Calculated properties

With DFT-r2SCAN, we obtain for an O atom (bonded to 4 In; 3.52 Å from the defect) at an O vacancy holding two H (charge 0; as two H on metals; the missing O was bonded to 2 In and 2 Zn; nearest metals In at 1.9 Å, In at 2.2 Å, Zn at 2.3 Å, Zn at 2.3 Å and Ga at 3.4 Å) in InGaZnO$_4$ in a low-density amorphous state at 5.24 g/cm³ (remark: such values missed their lab check; a learned potential made the glass) a C_Q(¹⁷O) of -2.22 MHz and an asymmetry parameter η of the electric field gradient tensor of 0.71.